Simulation summary

At the transition-state theory on r2SCAN+rVV10 level, the reaction Mg-O + NH3 → Mg-NH2 + H-O of one molecule with one Mg-O bond in amorphous CaMgSi2O6 network (at one 2.01 Å bond picked for a low transition state, with the attacked Mg bonded to 4 O, and the leaving O to 1 Si, 2 Mg and 1 Ca at angles of 87°, 113° and 126° to the bond) (remark: not checked against measurements; a learned potential made the glass; other bonds change too; the search is unsure in glasses with a metal; rough, as the saddle's unstable mode wasn't resolved; no tunnelling or back reaction) shows a log10 of the rate constant in s⁻¹ (once the molecule is beside the bond, 400 °C) of 2.6, a log10 of the rate per bond in s⁻¹ (in equilibrium with the gas at 1 bar, 400 °C) of -2.2, a log10 of the rate constant in s⁻¹ (once the molecule is beside the bond, 900 °C) of 6.9 and a log10 of the rate per bond in s⁻¹ (in equilibrium with the gas at 1 bar, 900 °C) of 0.9.
According to harmonic transition-state theory on r2SCAN+rVV10//rev-vdW-DF2, the reaction Ta(NH3)Cp2* → Ta(NH3)(Cp)* + (Cp)* on N-terminated ε-TaN(10-11) (remark: the same calculation in rev-vdW-DF2 missed its lab check on barriers; a much lower path may exist; an earlier saddle may be higher; only an estimate, as no saddle converged) has a log10 of the forward rate constant in s⁻¹ (200 °C) of -1.2, a log10 of the forward rate constant in s⁻¹ (300 °C) of 1.6, a log10 of the forward rate constant in s⁻¹ (400 °C) of 3.5 and a log10 of the backward rate constant in s⁻¹ (300 °C, per site at unit coverages) of -5.8.
At the rev-vdW-DF2//r2SCAN+rVV10 level, acetic acid adsorbed on GaN(10-10), with one F on each top Ga and one H on each top N (coverage 1.01 × 10¹⁴ cm⁻², molecular state) (remark: not checked against measurements) shows an adsorption energy (negative if bound) of -0.86 eV.
At the r2SCAN on r2SCAN+rVV10 geometries level, a surface Hf atom (bonded to 6 O, and to Cl of the adsorbate; 1.2 Å below the adsorbate-free surface's top heavy atom) beside intact adsorbed TaCl5 on HfO2(001) (monoclinic, clean surface) (coverage = 0.95/nm2) (remark: the surface is metastable, as it has a lower form; at best metastable, as a reacted form is lower) shows a Bader charge of Hf (ground state) of 2.63 e and a Bader charge of Hf (with the core hole, counting its charge) of 2.76 e.
According to rev-vdW-DF2//r2SCAN+rVV10, the etch step (*O)3SiF + HF(g) + NH3(g) → (*O)2SiF2 + *OH + NH3(g) (HF breaking the Si-O back bond, with NH3 as the proton's relay) on fluorine-covered α-cristobalite SiO2(101) at 4.9 F atoms/nm² (computational cell spanning 1.63 nm² in the surface plane) (remark: r2SCAN+rVV10 missed its lab check on barriers; a higher saddle may lie on the way; the saddle covers only a later part of the step; the saddle covers only part of the step) has a reverse barrier (from the adsorbed products) of 0.44 eV.
At the r²SCAN level, an O atom (bonded to 3 Ga; 3.74 Å from the defect) at an O vacancy with one H 3.0 Å away (charge -1; as H on metal; the missing O was bonded to 3 Ga; the metals nearest to the vacant site are Ga at 1.5 Å, Ga at 1.8 Å, Ga at 2.3 Å, Ga at 3.2 Å and Ga at 3.5 Å) in amorphous form of Ga2O3 (remark: not checked against measurements; a learned potential made the glass; metals trap two of the electrons; without the cell's charged background, about 0.2 eV higher per unit of positive charge; with the core hole its sign may differ) shows an initial-state O 1s binding-energy shift (relative to its element's mean in the defect-free film) of 0.32 eV and an initial-state O 1s binding-energy shift (relative to the same atom without the defect) of -0.16 eV.
According to r²SCAN, ZnS (space group F-43m) (in tension along [100], other stresses relaxed) has a true tensile stress (at 15% tensile strain) of 11.4 GPa, a true tensile stress (at 17.5% tensile strain) of 13.6 GPa, a true tensile stress (at 20% tensile strain) of 15.8 GPa, a true tensile stress (at 22.5% tensile strain) of 18.0 GPa, a true tensile stress (at 25% tensile strain) of 20.1 GPa and a true tensile stress (at 27.5% tensile strain) of 22.1 GPa.
At the PBEsol on rescaled r2SCAN geometries level, the neutral V_Mo defect in tetragonal MoSi2 (space group I4/mmm, No. 139) (Δμ_Mo = 0 relative to the pure element) (remark: not checked against measurements; vacancy energies converge slowly with the cell's size in this crystal) shows a formation energy of 3.86 eV.
At the PBE0-D3(BJ)/SMD//B3LYP-D4 with no outer waters level, the aqueous conversion of [Fe(CH2N5)(OH)(H2O)4] (octahedral, quintet, ligand bound by 1 ring N) to [Fe(CH2N5)(OH)(H2O)2] (tetrahedral, quintet, ligand bound by 1 ring N) (balanced by liquid water; ligand, in any protonation state: 5-aminotetrazolate) (remark: not checked against measurements) shows a standard Gibbs energy change at 25 °C of -5.7 kJ/mol.
At the r²SCAN level, a Zn atom (bonded to 3 O; to 4 O without the defect; 2.45 Å from the defect) at interstitial H (charge +1; as a hydroxyl; nearest metals Zn at 2.5 Å, In at 2.6 Å, In at 2.6 Å, In at 2.7 Å and In at 3.1 Å) in amorphous In-Zn-O with In:Zn = 1:1 (remark: such values missed their lab check; a learned potential made the glass; includes a lasting rearrangement of the glass) shows a quadrupole coupling C_Q of ⁶⁷Zn of 57.6 MHz and a field-gradient asymmetry η of 0.10.
According to RPBE//rev-vdW-DF2, N2O* → NO* + N* on Ru(0001) at a precoverage of 1.3 COD per nm² (1.59 nm² cell, cod: 1,5-cyclooctadiene) (remark: the clean surface's value is doubtful; the clean surface's cell may differ in width) has an energy of the transition state less that on the clean surface, both relative to the gas of 0.08 eV.
According to rev-vdW-DF2, AbC/BcA-stacked ZrSSe over ZrSe2 (Se, Zr and S planes from the bottom up) (bottom-up stacking notation, uppercase anions, strained into a commensurate 1×1 cell) (remark: not checked against measurements) has an electrostatic potential step (vacuum above minus below) of 50.6 mV, an interlayer shear mode of rigid layers of 10.1 cm-1 and an interlayer breathing mode of rigid layers of 32.7 cm-1.
At the LAK ΔSCF on r2SCAN geometries level, an O atom (bonded to 3 Hf at 2.01 to 2.12 Å; 2.4 Å from the defect's centre; 3.2 Å into the monoclinic HfO2(001) from the electrode's outer plane) at interstitial H (0.9 Å outside the electrode's outer plane) in a stack of (001)-oriented monoclinic HfO2 between two (111)-oriented TiN electrodes (remark: atoms' shifts narrowly missed their lab check; one small model of the interface) shows a core-level O 1s binding-energy shift (relative to the same atom without the defect) of 0.01 eV.
At the r2SCAN on r2SCAN+rVV10 geometries level, a C atom (bonded to 2 H, C and Ga, and to W of the surface; one of 3 alike) of intact adsorbed GaEt3 on bare W(110) (coverage 0.88 per nm²) (remark: at best metastable, as a reacted form is lower) shows a Bader charge of C (ground state) of -0.43 e, a Bader charge of C (with the core hole, counting its charge) of -1.20 e, an adsorbate's gain of Bader electrons with the core hole (which overstates the charge transfer) of 0.60 and a range of the initial-state C 1s shifts over the like atoms (highest less lowest) of 0.12 eV.
According to HSE, substitutional iron (Fe_In) near the interface in an amorphous HfO2-on-In3GaZn2O8 stack, both layers amorphous (0.7 Å deep in the a-In3GaZn2O8 layer measured from interface 2, bonded to 6 O) (remark: one site in one model; includes a wider rearrangement of the stack; includes rebonding) has a vertical level above valence band of amorphous In3GaZn2O8 (charge +1 to 0) of 2.43 eV, a relaxation energy after the vertical transition (charge +1 to 0) of 1.30 eV and a mass-weighted displacement ΔQ between the charge states (+1/0) of 13.1 amu^½ Å.
At the r2SCAN+rVV10 level, the etch step (*Ge)2GeF2 + HCl(g) → (*Ge)GeClF2 + *GeH (HCl breaking the Ge-Ge back bond; once the site has reacted with 1 F2) on Ge(100)-2×1 with the dangling bond of every dimer atom saturated by one F (computational cell spanning 1.28 nm² in the surface plane) shows a Ge-Cl distance at the transition state (a bond that the reaction forms) of 2.35 Å, a Ge-H distance at the transition state (a bond that the reaction forms) of 1.99 Å, a Cl-H distance at the transition state (a bond that the reaction breaks) of 1.47 Å, a Ge-Ge distance at the transition state (a bond that the reaction breaks) of 2.80 Å and a lower bound on the transition state's imaginary frequency of 626 cm-1.